First-principles data

Q: What does GGA-PBEsol give for BiAuOSe (Cmme, No. 67)?
A: The frequency of the lowest Γ-point optical mode (negative values denote imaginary frequencies) is 19.09 cm^-1.

Q: What does r²SCAN give for Na3ClF2 (P-3m1)?
A: The frequency of the lowest Γ-point optical mode (negative values denote imaginary frequencies) is 111.9 cm^-1.

Q: What does GGA-PBEsol give for AlGeO₃ (P3̄1m, No. 162)?
A: The frequency of the lowest Γ-point optical mode (negative values denote imaginary frequencies) is 191.8 cm^-1, the direction-averaged optical dielectric constant is 3.588, the directionally averaged lattice thermal conductivity κL at 300 K is 39.16 W/mK, the κph(300 K) perpendicular to the c axis is 44.53 W/mK, the lattice contribution to the c-axis thermal conductivity at 300 K is 28.41 W/mK and the isotropic average of the lattice thermal conductivity tensor at 300 K in the absence of isotopic disorder is 40.54 W/mK.

Task: estimate the GGA-PBEsol result for SrMg₂Sn₂ (I4/mmm, No. 139).
Answer: frequency of the lowest Γ-point optical mode (negative values denote imaginary frequencies) 34.39 cm^-1

Task: estimate the GGA-PBEsol result for SrPdH₄ (Immm, No. 71) (sheared by +3% between the [001] and [100] axes).
Answer: frequency of the lowest Γ-point optical mode (negative values denote imaginary frequencies) 109.0 cm^-1, direction-averaged optical dielectric constant 5.865 and n∞ (orientational average) 2.422

Task: estimate the GGA-PBEsol result for Mo₂Co (I4/mcm, No. 140).
Answer: frequency of the lowest Γ-point optical mode (negative values denote imaginary frequencies) 109.5 cm^-1

Task: estimate the EAM (force field) result for Ta₇Pt (I4/mmm, No. 139) ([100] axis strained uniaxially by -1.5%).
Answer: frequency of the lowest Γ-point optical mode (negative values denote imaginary frequencies) 81.33 cm^-1

Task: estimate the PET-OMat-S (machine-learned potential) result for MnAlGe (I4mm, No. 107).
Answer: frequency of the lowest Γ-point optical mode (negative values denote imaginary frequencies) 223.8 cm^-1

Task: estimate the r²SCAN result for AlSiCN (P3m1, No. 156) (-2.4% (0001) biaxial strain).
Answer: frequency of the lowest Γ-point optical mode (negative values denote imaginary frequencies) 253.5 cm^-1, direction-averaged optical dielectric constant 5.308, n∞ (orientational average) 2.304 and signed birefringence (nε − nω) 0.022

Q: What does r²SCAN give for Ba₂TlIO₆ (R3̄, No. 148)?
A: The frequency of the lowest Γ-point optical mode (negative values denote imaginary frequencies) is 64.00 cm^-1, the direction-averaged optical dielectric constant is 4.326, the n∞ (orientational average) is 2.080 and the signed birefringence (nε − nω) is -0.057.

Q: What does r²SCAN give for Cd₂SnSiP₄ (I4̄, No. 82) (-1.2% (110) biaxial strain)?
A: The frequency of the lowest Γ-point optical mode (negative values denote imaginary frequencies) is 62.23 cm^-1, the direction-averaged optical dielectric constant is 10.03 and the n∞ (orientational average) is 3.168.

Task: estimate the GGA-PBEsol result for TiSi₃C₄ (P3m1, No. 156) ([0001] axis strained uniaxially by +2.4%).
Answer: frequency of the lowest Γ-point optical mode (negative values denote imaginary frequencies) 102.5 cm^-1, directionally averaged lattice thermal conductivity κL at 300 K 115.8 W/mK, κph(300 K) perpendicular to the c axis 153.6 W/mK, lattice contribution to the c-axis thermal conductivity at 300 K 40.39 W/mK and isotropic average of the lattice thermal conductivity tensor at 300 K in the absence of isotopic disorder 129.4 W/mK

Task: estimate the HSE result for PdCu₄Sb (F4̄3m, No. 216) (at p = 8 GPa).
Answer: frequency of the lowest Γ-point optical mode (negative values denote imaginary frequencies) 44.06 cm^-1

Q: What does HSE give for CaTi₂Pt₂ (I4/mmm, No. 139)?
A: The frequency of the lowest Γ-point optical mode (negative values denote imaginary frequencies) is 111.7 cm^-1.

Q: What does GGA-PBEsol give for CsC₂O₂ (C2/m, No. 12) ([010] axis strained uniaxially by +1.2%)?
A: The frequency of the lowest Γ-point optical mode (negative values denote imaginary frequencies) is 50.76 cm^-1, the direction-averaged optical dielectric constant is 2.769 and the n∞ (orientational average) is 1.664.

Q: What does HSE give for Ca₂CuO₄ (I4/mmm, No. 139) (in the Sr₂CuO₄ lattice)?
A: The frequency of the lowest Γ-point optical mode (negative values denote imaginary frequencies) is 61.12 cm^-1.